First-principles data

Crystal & System & Functional & Remark & Result \\
\hline
gaseous InMeCl & name: chloro(methyl)indium & B2GP-PLYP-D3(BJ)//ωB97X-D3(BJ) & not checked against measurements & vertical ionization energy 7.94 eV; adiabatic ionization energy 6.93 eV; vertical electron affinity 1.66 eV; adiabatic electron affinity 2.10 eV; anion vertical detachment energy 2.35 eV \\
gaseous GeMe3(OAc) & name: (acetato)trimethylgermane & B2GP-PLYP-D3(BJ)//ωB97X-D3(BJ) & not checked against measurements & vertical ionization energy 9.94 eV; adiabatic ionization energy 8.81 eV \\
gaseous LaEtCl2 & name: dichloro(ethyl)lanthanum & B2GP-PLYP-D3(BJ)//ωB97X-D3(BJ) & not checked against measurements & vertical ionization energy 8.55 eV; adiabatic ionization energy 7.56 eV; vertical electron affinity 0.80 eV; adiabatic electron affinity 1.00 eV; anion vertical detachment energy 1.19 eV \\
gaseous CoF4 & name: cobalt tetrafluoride & B2GP-PLYP-D3(BJ)//ωB97X-D3(BJ) & not checked against measurements & vertical ionization energy 15.10 eV; vertical electron affinity 5.12 eV; adiabatic electron affinity 5.53 eV; anion vertical detachment energy 5.97 eV \\
gaseous MgCp(NHMe) & name: (cyclopentadienyl)(methylamido)magnesium & B2GP-PLYP-D3(BJ)//ωB97X-D3(BJ) & not checked against measurements & vertical ionization energy 7.57 eV; adiabatic ionization energy 7.31 eV \\
gaseous BH2(NEtMe) & name: (ethylmethylamino)borane & ωB97M-V//ωB97X-D3(BJ) & - & vertical ionization energy 9.48 eV \\
gaseous Ag(dmae) & name: (2-dimethylaminoethoxo)silver & ωB97M-V//ωB97X-D3(BJ) & not checked against measurements & vertical ionization energy 7.45 eV; adiabatic ionization energy 7.15 eV; vertical electron affinity 0.49 eV; adiabatic electron affinity (the anion is rearranged) 0.82 eV; anion vertical detachment energy (the anion is rearranged) 1.35 eV \\
gaseous MgCl(SH) & name: chloro(sulfanyl)magnesium & PBE0-D3(BJ)//ωB97X-D3(BJ) & not checked against measurements & vertical ionization energy 9.79 eV; adiabatic ionization energy 9.57 eV; vertical electron affinity 0.47 eV; adiabatic electron affinity 1.08 eV; anion vertical detachment energy 1.80 eV \\
gaseous InMe2(SiH3) & name: dimethyl(silyl)indium & r2SCAN-D4//ωB97X-D3(BJ) & not checked against measurements & vertical ionization energy 8.54 eV; adiabatic ionization energy 7.72 eV; vertical electron affinity 0.28 eV; adiabatic electron affinity 0.76 eV; anion vertical detachment energy 1.41 eV \\
gaseous Sn(OMe)4 & name: tetramethoxotin & ωB97M-V//ωB97X-D3(BJ) & not checked against measurements & vertical ionization energy 10.20 eV; adiabatic ionization energy 9.27 eV; adiabatic electron affinity 1.16 eV; anion vertical detachment energy 2.63 eV \\
gaseous CFI & name: fluoroiodomethylene & r2SCAN-D4//ωB97X-D3(BJ) & this method's mean absolute error is over its lab check's limit & vertical ionization energy 9.62 eV \\
gaseous Zr(NEtMe)4 & name: tetrakis(ethylmethylamido)zirconium (TEMAZ) & r2SCAN-D4//ωB97X-D3(BJ) & not checked against measurements & vertical ionization energy 6.57 eV; adiabatic ionization energy 6.38 eV \\
gaseous C2F2 & name: difluoroacetylene & B2GP-PLYP-D3(BJ)//ωB97X-D3(BJ) & - & vertical ionization energy 11.35 eV; adiabatic ionization energy 11.00 eV; adiabatic electron affinity 0.56 eV \\
gaseous GeF4 & name: germanium tetrafluoride & PBE0-D3(BJ)//ωB97X-D3(BJ) & - & vertical ionization energy 15.22 eV \\
gaseous RuH(PF3)3 & name: hydridotris(trifluorophosphine)ruthenium & PBE0-D3(BJ)//ωB97X-D3(BJ) & not checked against measurements & vertical ionization energy 8.21 eV; adiabatic ionization energy 7.24 eV; vertical electron affinity 2.05 eV; adiabatic electron affinity 2.84 eV; anion vertical detachment energy 3.69 eV \\
gaseous Te(NHMe)2 & name: bis(methylamido)tellurium & r2SCAN-D4//ωB97X-D3(BJ) & not checked against measurements & vertical ionization energy 7.92 eV; adiabatic ionization energy 7.17 eV; adiabatic electron affinity 0.49 eV; anion vertical detachment energy 1.45 eV \\
gaseous InEt2(hmds) & name: (bis(trimethylsilyl)amido)diethylindium (INCA-1) & r2SCAN-D4//ωB97X-D3(BJ) & not checked against measurements & vertical ionization energy 7.31 eV; adiabatic ionization energy 7.11 eV; adiabatic electron affinity 0.77 eV; anion vertical detachment energy 1.67 eV \\
gaseous GeEtCl2 & name: dichloro(ethyl)germanium & ωB97M-V//ωB97X-D3(BJ) & not checked against measurements & vertical ionization energy 8.58 eV; adiabatic ionization energy 7.52 eV; vertical electron affinity 1.99 eV; adiabatic electron affinity 2.88 eV; anion vertical detachment energy 3.41 eV \\
gaseous AlMe(SMe) & name: (methanethiolato)(methyl)aluminium & CCSD(T)//ωB97X-D3(BJ) & not checked against measurements & vertical ionization energy 7.29 eV; adiabatic ionization energy 6.51 eV; vertical electron affinity 1.08 eV; adiabatic electron affinity 1.47 eV; anion vertical detachment energy 1.75 eV \\
gaseous Ag(PH3) & name: (phosphine)silver & PBE0-D3(BJ)//ωB97X-D3(BJ) & not checked against measurements & vertical ionization energy 5.92 eV; adiabatic ionization energy 5.85 eV; vertical electron affinity 0.51 eV; adiabatic electron affinity (the anion is in loosely held pieces) 1.09 eV; anion vertical detachment energy (the anion is in loosely held pieces) 1.25 eV \\
gaseous Pb(OH)3 & name: trihydroxolead & r2SCAN-D4//ωB97X-D3(BJ) & not checked against measurements & vertical ionization energy 9.43 eV; adiabatic ionization energy 8.82 eV; vertical electron affinity 2.73 eV; adiabatic electron affinity 3.44 eV; anion vertical detachment energy 3.66 eV \\
gaseous AuCl3 & name: gold trichloride & r2SCAN-D4//ωB97X-D3(BJ) & not checked against measurements; an electronic state is unsure & vertical ionization energy 10.44 eV \\
gaseous RuF2(CO)4 & name: tetracarbonyldifluororuthenium & ωB97M-V//ωB97X-D3(BJ) & not checked against measurements & vertical ionization energy 9.83 eV; adiabatic ionization energy 9.17 eV; vertical electron affinity 0.50 eV; adiabatic electron affinity (the anion is in loosely held pieces) 1.52 eV; anion vertical detachment energy (the anion is in loosely held pieces) 3.05 eV \\
gaseous NbOBr & name: bromooxoniobium & r2SCAN-D4//ωB97X-D3(BJ) & not checked against measurements & vertical ionization energy 7.91 eV; adiabatic ionization energy 7.79 eV; vertical electron affinity 1.51 eV; adiabatic electron affinity 1.71 eV; anion vertical detachment energy 1.88 eV \\
gaseous HfCl4(OH2) & name: aquatetrachlorohafnium & ωB97M-V//ωB97X-D3(BJ) & not checked against measurements & vertical ionization energy 11.28 eV; adiabatic ionization energy 10.20 eV; vertical electron affinity 0.42 eV; adiabatic electron affinity 0.96 eV; anion vertical detachment energy 2.01 eV \\
gaseous Ta(OMe)4 & name: tetramethoxotantalum & ωB97M-V//ωB97X-D3(BJ) & not checked against measurements & vertical ionization energy 6.56 eV; adiabatic ionization energy 4.50 eV; vertical electron affinity 0.26 eV; adiabatic electron affinity 0.74 eV; anion vertical detachment energy 1.16 eV \\
gaseous S(NH2)2 & name: diamidosulfur & PBE0-D3(BJ)//ωB97X-D3(BJ) & not checked against measurements & vertical ionization energy 9.02 eV; adiabatic ionization energy 7.93 eV \\
gaseous WOBr & name: bromooxotungsten & CCSD(T)//ωB97X-D3(BJ) & not checked against measurements & vertical ionization energy 8.91 eV; adiabatic ionization energy 8.40 eV; vertical electron affinity 1.80 eV \\
gaseous CaI2 & name: calcium diiodide & CCSD(T)//ωB97X-D3(BJ) & not checked against measurements & vertical ionization energy 9.33 eV; adiabatic ionization energy (the cation is rearranged) 8.63 eV; adiabatic electron affinity 1.28 eV \\
gaseous MnOCl & name: chlorooxomanganese & CCSD(T)//ωB97X-D3(BJ) & not checked against measurements & vertical ionization energy 10.57 eV; vertical electron affinity 2.62 eV; adiabatic electron affinity 2.75 eV; anion vertical detachment energy 2.90 eV \\
gaseous MoH(CO)2 & name: dicarbonylhydridomolybdenum & PBE0-D3(BJ)//ωB97X-D3(BJ) & not checked against measurements & vertical ionization energy 7.89 eV; vertical electron affinity 1.24 eV \\
gaseous Zr(OtBu) & name: (tert-butoxo)zirconium & PBE0-D3(BJ)//ωB97X-D3(BJ) & not checked against measurements & vertical ionization energy 5.65 eV; adiabatic ionization energy 5.58 eV; vertical electron affinity 0.41 eV; adiabatic electron affinity 0.52 eV; anion vertical detachment energy 0.64 eV \\